Calculations on the manganese vanadium boride MnVB6 (space group Cm, #8) with r2SCAN yield an average bond length from V to its 12 closest atoms of 2.237 angstrom and an average bond length from Mn to its 12 closest atoms of 2.233 angstrom. Calculations on VCrFe10Pd4 intermetallic (space group Cmmm, #65) with PBEsol (remark: doubtful) yield an average bond length from V to its 12 closest atoms of 2.518 angstrom.